DFT results

Task: estimate the PET-OMat-S (machine-learned potential) result for W2Pd12InGa in I4/mmm.
Answer: K$_{0}$ 169 GPa

Task: estimate the DFT (PBEsol) result for InYSe$_{2}$ in R$\bar{3}$m, no. 166.
Answer: K$_{0}$ 43 GPa

Q: What does DFT (PBEsol) give for CdZnO$_{4}$ in P2$_{1}$/c, no. 14?
A: The K$_{0}$ is 138 GPa.

Q: What does MACE-MPA-0 (machine-learned potential) give for monoclinic Rh3Co2RuMoTa in Pm, monoclinic?
A: The K$_{0}$ is 274 GPa.

Q: What does r2SCAN meta-GGA give for PtRu$_{2}$W in Cmcm, no. 63?
A: The K$_{0}$ is 329 GPa.

Task: estimate the DFT (PBEsol) result for CuGaSe2 in I-42m.
Answer: K$_{0}$ 28 GPa
Experimentally, CuGaSe2 (chalcopyrite, I-42d) has a bulk modulus of 71 GPa.

Q: What does EAM (force field) give for Ni4Cu2Ag in Amm2?
A: The K$_{0}$ is 117 GPa.

Q: What does DFT (PBEsol) give for Zn$_{4}$Sc$_{2}$YMg in R$\bar{3}$m, no. 166?
A: The K$_{0}$ is 72 GPa.

Q: What does SG4 give for antifluorite beryllium carbide?
A: The K$_{0}$ is 207 GPa.

Task: estimate the HSE06 hybrid DFT result for AuAg$_{2}$Pd$_{5}$ in Cmmm, no. 65.
Answer: K$_{0}$ 144 GPa

Q: What does PET-OMAD-S (machine-learned potential) give for Ti4GaGeN2 in P-6m2?
A: The K$_{0}$ is 156 GPa.

Task: estimate the MACE-MPA-0 (machine-learned potential) result for LaY3Sb3Bi in Immm.
Answer: K$_{0}$ 55 GPa

Q: What does DFT (PBEsol) give for RuCa$_{2}$Si$_{2}$ in C2/m, no. 12?
A: The K$_{0}$ is 69 GPa.

Task: estimate the DFT (PBEsol) result for Pt$_{4}$CoFe$_{5}$ in Pmmm, no. 47.
Answer: K$_{0}$ 227 GPa

Q: What does SevenNet-0 (machine-learned potential) give for Mn$_{3}$Hf$_{2}$Ge in P6$_{3}$/mmc, no. 194 (remark: doubtful: the cell is unstable against strain in DFT)?
A: The K$_{0}$ is 143 GPa.

Q: What does PET-MAD-S 1.6 (machine-learned potential) give for W$_{2}$MoNb$_{2}$Ta in C2/m, no. 12?
A: The K$_{0}$ is 172 GPa.

Q: What does HSE06 hybrid DFT give for Ga$_{8}$Pd$_{4}$Y in I4/mmm, no. 139?
A: The K$_{0}$ is 114 GPa.

Task: estimate the PET-OMat-S+D3(BJ) (machine-learned potential) result for monoclinic Ga4 S2 Se1 Te1 in No. 6.
Answer: K$_{0}$ 30 GPa

Q: What does MACE-MPA-0 (machine-learned potential) give for Fe2Co5Ge in Pbam?
A: The K$_{0}$ is 189 GPa.

Task: estimate the PET-OMat-S (machine-learned potential) result for Ti6CoRu7Al2 in C2.
Answer: K$_{0}$ 198 GPa

Task: estimate the PET-OMat-S (machine-learned potential) result for In4GaTe3Se2 in R-3m.
Answer: K$_{0}$ 42 GPa

Q: What does DFT (PBEsol) give for Zn$_{2}$ZrY in P4/mmm, no. 123?
A: The K$_{0}$ is 88 GPa.

Task: estimate the PET-OMat-S+D3(BJ) (machine-learned potential) result for ZnCu$_{2}$Br$_{4}$ in P$\bar{4}$2m, no. 111.
Answer: K$_{0}$ 31 GPa

Q: What does PET-OMat-S (machine-learned potential) give for Li4Ba2Cd4SiGe3 in Cm?
A: The K$_{0}$ is 38 GPa.